## lithium palladium hydride (Li2PdH4) (I4/mmm)
LDA results
heat of formation: -0.43 eV atom⁻¹

## Ni2PClBr2 (Pmm2), nanosheet, 1 layer
PET-OMat-S (machine-learned potential) results
remark: doubtful: it includes the strain energy of another functional's geometry
heat of formation: -0.35 eV atom⁻¹

## platinum nickel germanide (PtNiGe2) (Pmn2_1)
PBEsol results
heat of formation: -0.42 eV atom⁻¹

## SnPbSi4C5Ge (Cm)
LDA results
heat of formation: 0.51 eV atom⁻¹

## scandium aluminum indium nitride (Sc3AlInN5) (Cm)
r2SCAN results
heat of formation: -1.51 eV atom⁻¹

## NiCuAl3 intermetallic (P3m1)
PBE results
remark: doubtful: it includes the strain energy of another functional's geometry
heat of formation: -0.42 eV atom⁻¹

## ordered InAs0.5Sb0.5 (Pmn2_1)
PBEsol results
heat of formation: -0.12 eV atom⁻¹

## scandium gallium oxide (Sc3GaO6) (R3)
AM05 results
heat of formation: -3.14 eV atom⁻¹

## copper iron iodide (CuFeI4) (P2/m), nanosheet, 1 layer
rev-vdW-DF2 results
heat of formation: -0.32 eV atom⁻¹

## Co4Pt2TiNiAl8 (Imm2)
PBE results
heat of formation: -0.62 eV atom⁻¹

## platinum cadmium antimonide (PtCdSb3) (I4mm)
PBE+D3(BJ) results
heat of formation: 0.04 eV atom⁻¹

## HfPt3S3Se5 (Pm)
PBE+D3(BJ) results
heat of formation: -0.64 eV atom⁻¹

## vanadium tin selenide (VSnSe4) (P2/m)
LDA results
remark: doubtful: it includes the strain energy of another functional's geometry
heat of formation: -0.44 eV atom⁻¹

## Cs2SBr3I3 (R3m)
PW91 results
remark: doubtful: it includes the strain energy of another functional's geometry
heat of formation: -0.85 eV atom⁻¹

## Pt12GaGeSn2 (I4/mmm)
PET-OMat-S (machine-learned potential) results
heat of formation: -0.36 eV atom⁻¹

## laffittite (AgHgAsS3)
r2SCAN+D3(BJ) results
remark: doubtful: it includes the strain energy of another functional's geometry
heat of formation: -0.26 eV atom⁻¹